DFT results

formula	space group	theory	magnetic moment [μB/atom]
ScInTe₃	Pnma, no. 62	r2SCAN	0.00
InAl₄N₅	I-4, no. 82	r2SCAN	0.00
Fe₂RhO₃(BO₃)	Pm, no. 6	r2SCAN+U	0.00
TaNb2N3	R32	r2SCAN	0.00
perovskite YGaO₃	-	HSE06	0.00
Rh₂HfSn	P6₃/mmc, no. 194	r2SCAN	0.00
quartz-type gallium phosphate	-	HSEsol	0.00
CsGaBr₃	Fm-3m, no. 225	HSE06+D3	0.00
MnFeCo₂	P4/mmm, no. 123	r2SCAN	2.27
ZnSnF₆ (zinc hexafluorostannate)	R-3, no. 148	r2SCAN	0.00
Th3PaC4	Cm	r2SCAN	0.00
NaYS₂ (sodium yttrium sulfide)	R-3m, no. 166	r2SCAN+rVV10	0.00
Ag₂Cd₃Al	P6₃/mmc, no. 194	r2SCAN+rVV10	0.00
AlSe₂	P-3m1, no. 164	r2SCAN+rVV10	0.00
K₃NbTeS₃	Pm, no. 6	r2SCAN+rVV10	0.00
Nb2Sb3S4	Pm	r2SCAN+D4	0.00